When Sn2Ru2Th (I4/mmm) is calculated with PET-OMat-S (machine-learned potential), the cell volume per atom is 21.9 Å3/atom.